Calculated properties

| compound | space group | case | functional | remark | result |
|---|---|---|---|---|---|
| zinc blende Ge0.5Si0.5 | - | interstitial Zn, modeled as ordered, uncharged defect | DFT-r2SCAN | - | distance between Zn and its 4 nearest Si neighbours 2.47 Å; Zn–Si bond-stretching force constant (4 nearest Si neighbours) 3.8 eV/Å²; distance between Zn and its 6 nearest Ge neighbours 2.83 Å; Zn–Ge bond-stretching force constant (6 nearest Ge neighbours) 1.6 eV/Å² |
| 4H-silicon carbide | P63mc | Zn-on-C substitution, 4H structure, defect on C_h with net charge +1 and 3 unpaired electrons | DFT-HSE06 | its small supercell probably lowers the symmetry; from a small supercell, whose images affect the defect strongly | distance between Zn and its 3 nearest Si neighbours 2.19 Å; Zn–Si bond-stretching force constant (3 nearest Si neighbours) 11.8 eV/Å²; 4th shortest Zn–Si interatomic distance 2.20 Å; bond-stretching force constant k between Zn and its 4th closest Si atom 10.9 eV/Å² |
| diamond cubic silicon | - | substitutional Zn, q = -2 | DFT-PBEsol | - | distance between Zn and its 4 nearest Si neighbours 2.32 Å; Zn–Si bond-stretching force constant (4 nearest Si neighbours) 6.6 eV/Å² |